monoclinic Co₂OF₃ (C2/m, No. 12)
functional: r2SCAN+U
volume: 11 Å³ per atom

monoclinic BaSr₅O₆ (C2/m, No. 12)
functional: DFT-r2SCAN
elastic constant (C11): 160 GPa
elastic constant (C12): 52.9 GPa
elastic constant (C13): 55.9 GPa
elastic constant (C22): 160 GPa
elastic constant (C23): 55.5 GPa
elastic constant (C33): 157 GPa

La8Bi4SbTe3 (R-3m)
functional: r2SCAN+rVV10
states at Fermi level with spin-orbit coupling: 0.43 per eV per atom

orthorhombic Sb₂Te₂S (Pnma, No. 62)
functional: DFT-HSE06
calculated least direct gap: 0.44 eV
calculated band gap with spin-orbit coupling: 0.37 eV
calculated least direct gap with spin-orbit coupling: 0.43 eV